First-principles data

interstitial N at the asymmetric 70° grain boundary (10 -6 -4 1)/(8 -6 -2 -9) in hcp Ru, site ranked 67 of 130 from the most stable by a learned potential, 0.99 solute atoms per nm² | r²SCAN | nearest-neighbor N-Ru distance (shortest): 1.89 angstrom | net Bader charge of the N solute atom: -0.97 e | atomic volume of the N solute (Voronoi): 9.7 Å³